Nb2MoRu in Fm-3m; DFT (r2SCAN); electronic density of states near the Fermi level (within about 0.2 eV) 0.454 states/eV per atom; Voigt–Reuss–Hill shear modulus 108.7 GPa; Young's modulus (Voigt–Reuss–Hill average) 283.4 GPa; C$_{11}$ 453.5 GPa; C$_{12}$ 133.5 GPa; C$_{44}$ 83.56 GPa
SnGe5C2 in Pmm2; hybrid DFT (HSE06); electronic density of states near the Fermi level (within about 0.2 eV) 0.019 states/eV per atom
hexagonal Lu$_3$NiGa$_2$Al$_3$ in P-62m, on the lattice of Sc3NiGa2Al3; TM; electronic density of states near the Fermi level (within about 0.2 eV) 0.261 states/eV per atom
hexagonal Ni$_7$Ge in P-6m2, +3.6% biaxial strain in the (0001) plane; rVV10; electronic density of states near the Fermi level (within about 0.2 eV) 1.649 states/eV per atom; spin polarisation near the Fermi level -68.00 %; largest local magnetic moment (spin contribution) 0.679 μ_B; strain energy E$_s$ 26.42 meV/atom; mean in-plane stress (negative in compression) 9.500 GPa
orthorhombic MoIr$_2$Co in Amm2; WC; electronic density of states near the Fermi level (within about 0.2 eV) 0.754 states/eV per atom; spin polarisation near the Fermi level 4.70 %; largest local magnetic moment (spin contribution) 0.645 μ_B
orthorhombic LaCoIr in Imma, at 5 GPa; DFT (PBEsol); electronic density of states near the Fermi level (within about 0.2 eV) 1.027 states/eV per atom
hexagonal PdSe in P6$_3$/mmc; rVV10; electronic density of states near the Fermi level (within about 0.2 eV) 0.520 states/eV per atom; relative energy vs. the R-3m polymorph -49.40 meV/atom
tetragonal Ca$_2$ReO$_4$ in I4/mmm, on the lattice of Ca2MnO4; WC; electronic density of states near the Fermi level (within about 0.2 eV) 0.226 states/eV per atom